{"formula": "c-Si", "case": "interstitial yttrium atom (Yᵢ), charge +2, spin 1/2, about C3v symmetry, nucleus: Si with 4 Si at 2.35 to 2.36 Å, 6.11 Å from the atom with the most spin, mean of 6 alike", "xc": "r²SCAN on HSE06 geometries", "net spin within the atom's Voronoi cell [electrons]": 0.007}